compound	method	remark	refractive index at 1550 nm
Ge47Te19S18Se16 glass	r2SCAN with HSE06's shift	a learned potential made the glass	3.755
Sb58Se29Te13 glass	r2SCAN with HSE06's shift	a learned potential made the glass	4.867